Q: What does HSE06 on r2SCAN geometries give for a recoiling B atom in cubic boron nitride (BN) (No. 216) (E_PKA = 35.7 eV, one run, T = 0 K, 184 atoms, CN = 4 (N), initial velocity along [-1 -0.72 0.65], 11° off the PKA→bonded neighbor vector, impact parameter b = 0.3 Å to N 1.5 Å ahead) (remark: not checked against measurements)?
A: The trajectory maximum of E_pot − E_pot(perfect crystal) is 27.08 eV.